First-principles data

1. ZrTiNi₂Ge₄ in P4mm, tetragonal, pressurized to 20 GPa: DFT-HSE06 DOS near EF (about ±0.2 eV) 0.420 states/eV per atom
2. Fe₅Al₂ in R-3m, rhombohedral: PBEsol+SOC DOS near EF (about ±0.2 eV) 0.686 states/eV per atom, highest spin moment of any atom 2.312 Bohr magnetons, maximum on-site orbital magnetic moment (absolute value) 0.059 Bohr magnetons
3. Au₂Al in Fm-3m, cubic: DFT-HSE06 DOS near EF (about ±0.2 eV) 0.288 states/eV per atom, average electron speed at the Fermi level 14.98 10⁵ m/s
4. TiV₂CN₂ in P-3m1, trigonal: HSEsol DOS near EF (about ±0.2 eV) 0.385 states/eV per atom
5. SrPtGa in P-6m2, hexagonal: vdW-DF-C09 DOS near EF (about ±0.2 eV) 0.588 states/eV per atom, average electron speed at the Fermi level 5.485 10⁵ m/s
6. Ta3Cr2 in I4/mmm, on the lattice of Ta3Mo2: DFT (LDA) DOS near EF (about ±0.2 eV) 1.250 states/eV per atom
7. Cu₂Al₃ in P-3m1, trigonal, shear strain of +3.6% between the [11-20] and [0001] directions: r2SCAN+D3(BJ) DOS near EF (about ±0.2 eV) 0.223 states/eV per atom
8. Sr₂Co₂GaGe in P4mm, tetragonal: PBEsol+SOC DOS near EF (about ±0.2 eV) 0.741 states/eV per atom
9. AuPdSn in F-43m, cubic: DFT-PBEsol DOS near EF (about ±0.2 eV) 0.475 states/eV per atom, average electron speed at the Fermi level 9.294 10⁵ m/s
10. Hf₂B in R-3m, rhombohedral: DFT (LDA) DOS near EF (about ±0.2 eV) 0.508 states/eV per atom
11. AgSnSb in P3m1, trigonal: DFT-HSE06 DOS near EF (about ±0.2 eV) 0.379 states/eV per atom, average electron speed at the Fermi level 11.99 10⁵ m/s
12. PtPd₂Mg in P4/mmm, tetragonal: WC DOS near EF (about ±0.2 eV) 0.918 states/eV per atom, average electron speed at the Fermi level 3.500 10⁵ m/s
13. Ir₃Au in R-3m, rhombohedral, (0001) biaxial strain, ε∥ = +2%, ε⊥ = 0: r2SCAN+SOC DOS near EF (about ±0.2 eV) 0.940 states/eV per atom, average electron speed at the Fermi level 4.650 10⁵ m/s
14. SrMgIn₂Zn₂ in P-3m1, trigonal, keeping the SrMgAg₂Zn₂ lattice: DFT-HSE06 DOS near EF (about ±0.2 eV) 0.293 states/eV per atom
15. LaN in P63/mmc, on the lattice of YN: DFT-HSE06 DOS near EF (about ±0.2 eV) 0.086 states/eV per atom
16. Pd₅Ni in P4/mmm, tetragonal: vdW-DF-cx DOS near EF (about ±0.2 eV) 1.771 states/eV per atom, spin polarization ratio near the Fermi energy -35.65 %, highest spin moment of any atom 0.870 Bohr magnetons
17. La2ZrN3 in P-3m1: BLYP DOS near EF (about ±0.2 eV) 0.268 states/eV per atom
18. ScMn₂Si₂ in I4/mmm, tetragonal, keeping the DyMn₂Si₂ lattice: DFT-HSE06 DOS near EF (about ±0.2 eV) 0.261 states/eV per atom, spin polarization ratio near the Fermi energy -26.17 %, highest spin moment of any atom 3.989 Bohr magnetons
19. ScPdNi₄ in F-43m, cubic, uniaxially strained by +3% along [110]: DFT-HSE06 DOS near EF (about ±0.2 eV) 0.757 states/eV per atom, energy difference ΔE with respect to the unstrained lattice 6.462 meV/atom, uniaxial stress (+ tensile, − compressive) 5.510 GPa
20. Ir3Cu in R-3m, on the lattice of Ir3Pt: DFT (LDA) DOS near EF (about ±0.2 eV) 0.859 states/eV per atom, average electron speed at the Fermi level 5.254 10⁵ m/s
21. NbRu₃Si₂ in P4/mmm, tetragonal: WC DOS near EF (about ±0.2 eV) 0.559 states/eV per atom
22. MnIrCoGe in F-43m, cubic: DFT (LDA) DOS near EF (about ±0.2 eV) 0.424 states/eV per atom, average electron speed at the Fermi level 3.893 10⁵ m/s, spin polarization ratio near the Fermi energy 24.26 %, polycrystalline shear modulus in the Voigt-Reuss-Hill approximation 75.37 GPa, isotropic Young's modulus in the Voigt–Reuss–Hill (VRH) scheme 205.7 GPa, elastic stiffness coefficient c11 312.0 GPa
23. NbRuCu₂ in P4/mmm, tetragonal: DFT-HSE06 DOS near EF (about ±0.2 eV) 0.551 states/eV per atom, average electron speed at the Fermi level 4.326 10⁵ m/s
24. V₅Mg in Cmmm, orthorhombic: DFT-PBEsol DOS near EF (about ±0.2 eV) 1.005 states/eV per atom